First-principles data

At the r²SCAN+rVV10 level, a single W adatom at a close-packed step of Au(100) (remark: this method missed its lab check on barriers; the adatom is metastable, as it's lower once it enters or rearranges the surface) shows a diffusion barrier for hopping along the lower step edge of 0.700 eV.
At the r²SCAN+rVV10 level, a single Rh adatom at an A step (with a square microfacet) of Zn(0001) (remark: this method missed its lab check on barriers; the adatom is metastable, as it's lower once it enters or rearranges the surface; a lower route may have been missed; the adatom is partly embedded, or the surface buckles under it) shows a diffusion barrier for hopping along the lower step edge of 0.239 eV.